Computed values

compound; symmetry; system; method; remark; result
GaAs:N (F-43m, [N] = 1.4×10²¹ cm⁻³, 6.25% of the As sublattice); -; neutral dopants on a regular lattice, r2SCAN cell of the dopant-free crystal, SOC off; HSE06 on r2SCAN geometries; not checked against measurements; energy of the conduction valley at L relative to the band edge (undoped host) 0.414 eV
diffusion of the As interstitial or interstitialcy along the Σ5 (001) twist grain boundary in diamond-cubic Si; -; Q = 0; DD-PBE0; not checked against measurements; "migration barrier (along [310]) 1.91 eV; migration barrier (along [-130]) 1.95 eV; migration barrier in the easiest direction minus the bulk's 1.70 eV; migration barrier in the easiest direction minus the bulk's, plus the segregation energy -0.26 eV"
orthorhombic Pca2₁ HfO₂; -; stress-free, uniform polarization reversal through the tetragonal structure; r2SCAN; not checked against measurements; switching barrier 84.6 meV per formula unit
reaction Ru(Me-amd)* → Ru(CH3NC(CH3)NCH2)* + H* on Al-terminated RuAl(100); -; Me-amd: N,N'-dimethylacetamidinate; rev-vdW-DF2; this method puts whole depositions too far uphill; reaction energy (each species adsorbed separately) -0.47 eV
SiMe3Cl adsorbed on dried amorphous SiO2, with strained, exposed Si and 1.4 free OH per nm²; -; coverage 0.69 per nm², intact; RPA@PBEsol//r2SCAN+rVV10; "not checked against measurements; one small patch, and a learned potential made the glass; the surface is metastable, as it has a lower form"; adsorption energy (negative if bound) -0.47 eV
interstitial H in a-InGaZnO₄ cooled at a rate of 270 K ps⁻¹; -; sample #8 (168 atoms), Fermi level at the CBM, relative to ½H₂; HISS; "a learned potential made the glass; the activation energy is too high, to judge by measurements; the highest saddle's energy is only estimated"; lowest formation energy plus long-range migration barrier (charge +1) 0.65 eV
gas-phase CH₂SiH₃ fragmenting into SiH₂CH₂ and atomic hydrogen; -; parent molecule: silylmethyl radical; PBE0-D3(BJ)//ωB97X-D3(BJ); not checked against measurements; bond dissociation energy at 0 K 2.42 eV
V_C near the interface of SiO₂ on the polar faces of 4H-SiC; -; depth 5.8 Å in 4H-SiC from interface 2, C-face (000-1) 4H-SiC/SiO₂, 4-fold Si-coordinated site; HSE06; "one site in one model; this method missed its lab check"; "vertical level above valence band of 4H-SiC (charge +2 to +1) 1.99 eV; relaxation energy after the vertical transition (charge +2 to +1) 0.41 eV; vertical level above valence band of 4H-SiC (charge +1 to +2) 0.98 eV; relaxation energy after the vertical transition (charge +1 to +2) 0.60 eV; mass-weighted displacement ΔQ between the charge states (+2/+1) 2.0 amu^½ Å"
TiP; P63/mmc; r2SCAN structure; HSE06; -; "ballistic conductance per area (across the (0001) plane) 0.260 ×10¹⁵ S/m²; ballistic conductance per area (across the (10-10) plane) 0.329 ×10¹⁵ S/m²; ballistic conductance per area (across the (11-20) plane) 0.340 ×10¹⁵ S/m²; ballistic conductance per area (across the (10-11) plane) 0.327 ×10¹⁵ S/m²"
single gas-phase pair of neutral Sn and Tl atoms; -; different orbitals for different spins, lowest state found; scalar-relativistic r2SCAN; -; "net number of unpaired spins (1.6 Å apart) 1; net number of unpaired spins (1.8 Å apart) 1; net number of unpaired spins (2 Å apart) 1; net number of unpaired spins (2.2 Å apart) 3; net number of unpaired spins (2.4 Å apart) 3; net number of unpaired spins (2.6 Å apart) 3"
amorphous form of In₂O₃; -; "In atom (bonded to 6 O; 3.29 Å from the defect) at an O vacancy holding one H (charge +1; as H on metal; the missing O was bonded to 3 In; nearest metals In at 2.3 Å, In at 2.7 Å, In at 2.8 Å, In at 2.8 Å and In at 3.6 Å)"; r2SCAN; "not checked against measurements; a learned potential made the glass; without the cell's charged background, about 0.2 eV higher per unit of positive charge; with the core hole its sign may differ"; "initial-state In 1s binding-energy shift (relative to its element's mean in the defect-free film) -0.09 eV; initial-state In 1s binding-energy shift (relative to the same atom without the defect) -0.01 eV"
gaseous VCl3(NEt2); -; -; PBE0-D3(BJ); -; "V-Cl distance (centre to ligand) 2.160 Å; V-N distance (centre to ligand) 1.782 Å; intrinsic atomic orbital charge on the central V 1.19 e; Bader charge on the central V 1.87 e"
aqueous species WO₄²⁻; -; tetrahedral geometry, singlet state; ωB97M-V/SMD//B3LYP-D4 with 12 explicit outer waters; -; mean total intrinsic atomic orbital charge on the outer waters -0.58 e
Lu-doped wurtzite AlN with Lu on 8.33% of cation sites; -; (0001)-oriented film at +3% biaxial strain, single Al₄₄Lu₄N₄₈ special quasirandom structure; r2SCAN+rVV10; -; "volume per cation site 22.40 Å³; c/a ratio 1.506; mean internal parameter u 0.3946; mean in-plane stress (positive if tensile) 11.3 GPa"
alpha-quartz GeO2; P3121; Mg on Ge's site; HSE06; this charge state isn't settled; "distance from the Mg atom to its nearest neighbour, O (charge -1) 1.86 Å; displacement of the Mg atom from the lattice site (charge -1) 0.38 Å; distance from the Mg atom to its nearest neighbour, O (charge -2) 1.90 Å; displacement of the Mg atom from the lattice site (charge -2) 0.15 Å"
clean (-111) face of ZrO₂ in the monoclinic phase; -; "F atom (in C4F4; bonded to C, and to Zr of the surface) of reacted hexafluorobutadiene (split into C4F4 (on O and Zr) and 2 × F (on Zr)), surface coverage 0.75 nm⁻²"; PBEsol ΔSCF on r2SCAN+rVV10 geometries; "not checked against measurements; other products may be lower"; core-level F 1s binding-energy shift (relative to F bonded to C in gaseous C4F6, 1.31 Å from its heavy neighbour) -3.22 eV
the reaction CHCHCHCCHC* → CCHCHCCHC* + H* on Rh(111); -; -; RPBE//rev-vdW-DF2; not checked against measurements; reaction energy (each species adsorbed separately) -0.24 eV
one Bi atom on a free-standing 1H-WS₂ sheet with a WS3 vacancy complex cut from the top side, three S neighbours of the missing W being absent; -; at the highest point of the minimum-energy path through the sheet; r2SCAN+rVV10; -; deformation energy of the sheet 2.55 eV
single gas-phase pair of neutral Mn and Tc atoms; -; lowest-lying state found, measured from the free-atom dissociation limit; scalar-relativistic MP2; not checked against measurements; "interaction energy (0.3 Å apart) 7125.0 eV; interaction energy (0.35 Å apart) 4758.4 eV; interaction energy (0.4 Å apart) 3317.2 eV; interaction energy (0.45 Å apart) 2375.3 eV; interaction energy (0.5 Å apart) 1739.2 eV; interaction energy (0.6 Å apart) 975.8 eV"
gaseous NbEtCl4; -; -; PBE0-D3(BJ); -; "dipole moment 1.88 D; HOMO energy -8.26 eV; theoretical HOMO-LUMO gap 4.58 eV; zero-point energy 184.5 kJ/mol; standard entropy at 298 K 442 J/(mol K); harmonic wavenumber of the strongest infrared band 395 cm-1"
gas-phase reaction Cu(nacnac)(thf) → Cu(nacnac) + THF; -; nacnac: N,N'-dimethyl-2,4-pentanediiminato, thf: tetrahydrofuran; r2SCAN-D4//PBE0-D3(BJ); this method missed its lab check; bond dissociation enthalpy at 298 K 47.7 kJ/mol
gaseous MoF5(OMe); -; -; PBE0-D3(BJ); -; "shortest Mo-F distance (centre to ligand) 1.836 Å; longest Mo-F distance (centre to ligand) 1.853 Å; Mo-O distance (centre to ligand) 1.797 Å; intrinsic atomic orbital charge on the central Mo 2.25 e; Bader charge on the central Mo 3.22 e"
amorphous multicomponent oxide with In, Ga and Zn cations in a mole ratio of 1:3:6; -; O atom (of those within 4 Å) whose 1s level changes most at an O vacancy (charge 0); r2SCAN with half a core hole; "such values missed their lab check; a learned potential made the glass; some sites may ionize in a larger cell; some sites include a lasting rearrangement of the glass"; "onset of the O K-edge absorption (where the cross-section reaches 0.25 Mb, with 1 eV broadening, calibrated to ZnO's measured peak, mean over 17 sites) 531.79 eV; onset of the O K-edge absorption (where the cross-section reaches 0.25 Mb, with 1 eV broadening, calibrated to ZnO's measured peak, lowest of 17 sites) 530.51 eV; onset of the O K-edge absorption (where the cross-section reaches 0.25 Mb, with 1 eV broadening, calibrated to ZnO's measured peak, highest of 17 sites) 533.02 eV; scatter (1σ) of the onset of the O K-edge absorption (over 17 sites) 0.69 eV; onset of the O K-edge absorption (where the cross-section reaches 0.25 Mb, with 1 eV broadening, calibrated to ZnO's measured peak, mean over the 3 sites where it's bonded to 2 Ga and 1 Zn) 532.42 eV; onset of the O K-edge absorption (where the cross-section reaches 0.25 Mb, with 1 eV broadening, calibrated to ZnO's measured peak, mean over the 6 sites where it's bonded to 1 Ga and 3 Zn) 531.96 eV"
amorphous In-Ga mixed oxide with a molar In-to-Ga ratio of 1:5; -; "H atom (neighbours Ga at 1.68 Å (which has 4 O), Ga at 1.71 Å (3 O); nearest O at 2.50 and 2.69 Å) at an O vacancy holding one H (charge -1; as H on metal; the missing O was bonded to 3 Ga; nearest metals Ga at 1.8 Å, Ga at 1.9 Å, Ga at 2.2 Å, Ga at 3.3 Å and Ga at 3.9 Å)"; r2SCAN; "such values missed their lab check, which had only other elements; a learned potential made the glass; metals trap two of the electrons, and in HSE06 such forms are almost never as stable as charge +1"; "quadrupole coupling C_Q of ²H 0.075 MHz; field-gradient asymmetry η 0.36"